With r2SCAN+rVV10, we obtain for a substitutional Sn impurity at the Zn site (site 1 of 2) in CaNi2Zn3 (P6/mmm) (x_Sn = 11.1%) a density of states within about 0.4 eV of the Fermi level of 0.486 states/eV per atom.

Calculations on TiRu2Ni (P4/mmm) with optB86b-vdW yield a density of states within about 0.4 eV of the Fermi level of 0.978 states/eV per atom.

Calculations on a substitutional Ni impurity at the Cu site (5-fold site) in Sr2AgCu3P4 (C222) (1 in every 9 substituted) with PBEsol yield a density of states within about 0.4 eV of the Fermi level of 0.343 states/eV per atom.

Calculations on a substitutional Ge impurity at the As site (site 1 of 2) in Y8SiAs4S3 (R-3m) (1 in every 8 substituted) with PBEsol yield a density of states within about 0.4 eV of the Fermi level of 0.234 states/eV per atom.

With r2SCAN+rVV10, we obtain for a substitutional S impurity at the Te site (site 4 of 4) in Sn4AsTe7 (P-3m1) (1 in every 21 substituted) a density of states within about 0.4 eV of the Fermi level of 0.415 states/eV per atom.

With r²SCAN, we obtain for Al5Ge (Cmmm) a density of states within about 0.4 eV of the Fermi level of 0.382 states/eV per atom.

With r²SCAN, we obtain for a neutral In monovacancy in Pt5In (C2/m) (36-atom supercell) a density of states within about 0.4 eV of the Fermi level of 0.956 states/eV per atom.

Calculations on a substitutional Cd impurity at the Sn site in Pd9Sn2Bi (P4/mmm) (x_Cd = 25%) with r²SCAN (remark: doubtful: the average over energy may be far from the value at the Fermi level itself, and can even change the other way) yield a density of states within about 0.4 eV of the Fermi level of 0.394 states/eV per atom.

With rVV10, we obtain for Se substituting for Te in VSiTe (P4/nmm) (1 in 8) a density of states within about 0.4 eV of the Fermi level of 0.637 states/eV per atom.

With HSE06, we obtain for neutral antisite Cu on the Pt sublattice (next to 2 Cu and 10 Pt) in L13 Pt3Cu (32-atom supercell) a density of states within about 0.4 eV of the Fermi level of 0.576 states/eV per atom.

With SCAN, we obtain for SrAu3Ga (P4/nmm) a density of states within about 0.4 eV of the Fermi level of 0.306 states/eV per atom.

With PBEsol, we obtain for neutral antisite Ga on the Ag sublattice in AgZnGaSe3 (Cm) (36-atom supercell) a density of states within about 0.4 eV of the Fermi level of 0.035 states/eV per atom.

With r²SCAN, we obtain for In substituting for V in UV2O6 (P-31m) (1 in 6) (remark: doubtful) a density of states within about 0.4 eV of the Fermi level of 0.362 states/eV per atom and a spin polarisation near the Fermi level of 99.98 %.

With HSE06, we obtain for a neutral S monovacancy (site 1 of 2) in NbMo3S2Se6 (P3m1) (36-atom supercell) a density of states within about 0.4 eV of the Fermi level of 0.200 states/eV per atom.

Calculations on a neutral Al monovacancy (next to 10 Al) in LaRhAl11 (P-1) (26-atom supercell) with MS1 yield a density of states within about 0.4 eV of the Fermi level of 0.379 states/eV per atom.

With PBEsol, we obtain for a substitutional vanadium impurity at the Mo site in Ti2MoPd (P4/mmm) (1 in every 8 substituted) a density of states within about 0.4 eV of the Fermi level of 0.784 states/eV per atom.

With PBEsol, we obtain for Rh3Co4 (Imm2) a density of states within about 0.4 eV of the Fermi level of 1.431 states/eV per atom, a spin polarisation near the Fermi level of -15.92 % and a largest spin moment on one atom of 1.730 μB.

With BEEF-vdW, we obtain for La3Cu (Pnma) a density of states within about 0.4 eV of the Fermi level of 1.413 states/eV per atom.

Calculations on Ni substituting for Ta (site 2 of 2) in 4Hb-TaSe2 (P63/mmc) (1 in 12) with r²SCAN (remark: doubtful: the cells may be in different spin or electronic states, so their differences needn't come from the stated change) yield a density of states within about 0.4 eV of the Fermi level of 0.453 states/eV per atom, a spin polarisation near the Fermi level of -5.31 % and a net spin moment of the cell of 4.07 μB.

Calculations on K2ScRuO6 (Fm-3m) with LDA yield a density of states within about 0.4 eV of the Fermi level of 0.360 states/eV per atom.

With PBEsol, we obtain for a substitutional Cd impurity at the Mg site in Ba3Mg2Al7 (C2/m) (1 in every 6 substituted) a density of states within about 0.4 eV of the Fermi level of 0.434 states/eV per atom.

Calculations on a neutral Ir vacancy in CaTiIr2Ge (I-4m2) (25-atom cell) with HSE06 yield a density of states within about 0.4 eV of the Fermi level of 0.511 states/eV per atom.

With PBEsol, we obtain for GaAl4P4Sb (Cm) a density of states within about 0.4 eV of the Fermi level of 0.066 states/eV per atom.

Calculations on La8Ir3 (R-3) with r²SCAN yield a density of states within about 0.4 eV of the Fermi level of 1.021 states/eV per atom.

With LDA, we obtain for CaNbGe (I4/mmm) a density of states within about 0.4 eV of the Fermi level of 0.623 states/eV per atom.

Calculations on Zr3Co3ZnHg2 (Amm2) with HSE06 yield a density of states within about 0.4 eV of the Fermi level of 0.467 states/eV per atom, a spin polarisation near the Fermi level of 8.60 % and a largest spin moment on one atom of 1.904 μB.

With r2SCAN+D3(BJ), we obtain for S substituting for Te (3-fold site) in hexagonal Sb2Te (P-3m1) (1 in 12) (remark: doubtful) a density of states within about 0.4 eV of the Fermi level of 0.155 states/eV per atom.

Calculations on a neutral Al monovacancy (10-fold site) in LaFe4Al8 (I4/mmm) (26-atom supercell) with HISS yield a density of states within about 0.4 eV of the Fermi level of 0.269 states/eV per atom, a spin polarisation near the Fermi level of -16.07 % and a largest spin moment on one atom of 2.842 μB.

Calculations on a neutral Mo interstitial in Mo2Ge3 (C2/m) (30-atom cell) with r2SCAN+D3(BJ) yield a density of states within about 0.4 eV of the Fermi level of 0.458 states/eV per atom.

With r²SCAN, we obtain for a substitutional Sn impurity at the In site (next to 12 Cu, 3 Hf and 1 In) in HfCu8In3 (Cm) (1 in every 9 substituted) a density of states within about 0.4 eV of the Fermi level of 0.292 states/eV per atom.

With HISS, we obtain for a substitutional Ti impurity at the Ta site in TaPd2 (Immm) (1 in every 9 substituted) a density of states within about 0.4 eV of the Fermi level of 0.446 states/eV per atom.

Calculations on famatinite-type Cu3AsSe4 with r2SCAN+D3(BJ)-ATM+SOC yield a density of states within about 0.4 eV of the Fermi level of 0.343 states/eV per atom.